Within r²SCAN, SrMg5Ge2 [Immm] is found to have a closest Mg–Ge contact distance of 2.74 Å and a closest Sr–Ge contact distance of 3.37 Å. Within r²SCAN, V5Si3B [P63/mcm] is found to have a R at λ = 450 nm of 45 %, a R at λ = 550 nm of 51 %, a R at λ = 633 nm of 53 % and a R at λ = 650 nm of 54 %. Within r²SCAN, Ag6 Ga2 Zn1 [C2/m, monoclinic] is found to have a color coordinate L* of 89, an a* coordinate in CIELAB color space of 1, a CIELAB b* of 5 and a C* (CIELAB color) of 5. Within r²SCAN+rVV10, Ge1 La6 Sb2 Te3 [C2/m, monoclinic] is found to have a La 5d electron count per atom (filled states) of 2.0, a La 4f electron count per atom (filled states) of 0.2, a lanthanum 4f band centre (filled states only, Fermi level at zero) of -2.00 eV, a Ge 4s electron count per atom (filled states) of 1.4, a germanium 4s band centre (filled states only, Fermi level at zero) of -7.66 eV and a Ge 4p electron count per atom (filled states) of 3.1. Within r²SCAN+rVV10, Br2 Cs1 [I4/mmm, tetragonal] is found to have a m_e* in the ab plane of 7.9 m0 and an electron effective mass along [001] of 0.56 m0. Bi1 Co1 Hf3 [P21/m, monoclinic] was studied in r²SCAN, where its interband part of Im ε(ω) at a photon energy of 0.5 eV equals 53, its interband part of Im ε(ω) at a photon energy of 0.75 eV equals 39, its interband part of Im ε(ω) at a photon energy of 1 eV equals 36, its interband part of Im ε(ω) at a photon energy of 1.25 eV equals 30, its interband part of Im ε(ω) at a photon energy of 1.5 eV equals 23 and its interband part of Im ε(ω) at a photon energy of 2 eV equals 19. Within r²SCAN, Ti2Mn3Ge [P63/mmc] is found to have a small-sphere absorption in water over the 400–700 nm range of 12 μm²/μm³ and a small-sphere absorption in water over the 700–1350 nm range of 4.0 μm²/μm³. Within r²SCAN, Al2 Ti5 Zn1 [I4/mmm, tetragonal] is found to have a formation energy per atom of -0.3 eV atom⁻¹. Within r²SCAN, Sr2Pd2Sn [C2/c] is found to have a principal component of the electric field gradient at the strontium site of 5.37 ×10²¹ V/m², a η_Q(Sr) of 0.95, an absolute value of eQV_zz/h at the strontium nucleus of 39.6 MHz, a highest-frequency Sr NQR line of 6.09 MHz, a principal component of the electric field gradient at the palladium site of 12.1 ×10²¹ V/m² and a η_Q(Pd) of 0.30. Within r²SCAN+rVV10, CsSrNdBr6 [P-31c] (remark: 4f levels left out) is found to have a ΔE_hull of 69 meV atom⁻¹ and a theoretical density of 3.67 g/cm³. LaYGe2 [Pmc21] was studied in r²SCAN, where its net magnetization equals 0.030 T and its electron spin polarisation at ε_F equals -3 %. Within r²SCAN shifted to the HSE06 gap + SOC, I3 K2 Na1 [Immm, orthorhombic] is found to have a direct absorption onset at α = 1 μm⁻¹ of 4.54 eV, a theoretical onset energy in excess of the band gap E_g of 0.04 eV, a direct absorption onset at α = 10 μm⁻¹ of 5.64 eV, a direct contribution to the absorption coefficient at 589 nm of 0.00 per μm and an ideal solar cell efficiency for a 0.5 μm thick absorber with direct absorption only of 0.0 %. Within r²SCAN, Cu5 Ni1 Zn6 [Immm, orthorhombic] is found to have a formation energy per atom of -0.1 eV atom⁻¹. Within r²SCAN, Al8 Ca1 Ni2 [Pbam, orthorhombic] (remark: metallic, and in good metals electrons carry most of the heat) is found to have a bulk modulus divided by modulus of rigidity of 1.53, a v_l of 7.27 km s⁻¹, a transverse acoustic velocity of 4.30 km s⁻¹, an average acoustic velocity of 4.76 km s⁻¹, a Debye temperature of 562 K and a minimum lattice thermal conductivity κ_min of 1.4 W m-1 K-1. Within r²SCAN+rVV10, As1 I6 Na1 Tl2 [R3, rhombohedral] is found to have a ΔE_hull of 60 meV atom⁻¹, an atomization energy per atom of 2.37 eV atom⁻¹, a theoretical density of 5.47 g/cm³ and a formation energy with SOC of -0.567 eV atom⁻¹. ordered LaTe2Se0.5S0.5 [Amm2, orthorhombic] was studied in r²SCAN+rVV10, where its theoretical E_gap equals 0.0 eV. Within r²SCAN, Al2 Co1 V1 [P4/mmm, tetragonal] is found to have a closest Co–Al contact distance of 2.43 Å and a closest V–Al contact distance of 2.71 Å. F19 Li3 Zr4 [P-1, triclinic] was studied in r²SCAN, where its Zr 4d electron count per atom (filled states) equals 1.5, its DOS-weighted average of E − E_VBM over occupied Zr 4d states equals -2.81 eV, its F 2p electron count per atom (filled states) equals 5.6 and its DOS-weighted average of E − E_VBM over occupied F 2p states equals -1.64 eV. Ag1 Ca1 Mg1 [Pnma, orthorhombic] was studied in r²SCAN, where its mean atomic volume equals 25 A^3/atom. Within r²SCAN, Au7 V1 [Fm-3m, cubic] is found to have a small-sphere absorption in water over the 400–700 nm range of 24 μm²/μm³ and a small-sphere absorption in water over the 700–1350 nm range of 2.6 μm²/μm³. Sr3CaGa2 [Immm] was studied in r²SCAN, where its 11 component of the elastic stiffness tensor in Voigt notation equals 32.8 GPa, its 12 component of the elastic stiffness tensor in Voigt notation equals 12.1 GPa, its 13 component of the elastic stiffness tensor in Voigt notation equals 17.0 GPa, its 22 component of the elastic stiffness tensor in Voigt notation equals 33.3 GPa, its 23 component of the elastic stiffness tensor in Voigt notation equals 18.3 GPa and its 33 component of the elastic stiffness tensor in Voigt notation equals 48.9 GPa. Ca3Y3Pd4 [Amm2] was studied in r²SCAN, where its average Ca Bader charge equals 1.19 e, its average Y Bader charge equals 1.44 e and its average Pd Bader charge equals -1.97 e. S1 Zn1 [P3m1, trigonal] was studied in HSE06, where its theoretical E_gap equals 3.4 eV. Measurements on S1 Zn1 (phase not stated) find a band gap of 3.68 eV (300 K, direct). Within r²SCAN + SOC, Fe1 Ru2 Ta1 [Fm-3m, cubic] is found to have a spin magnetisation of 0.95 T.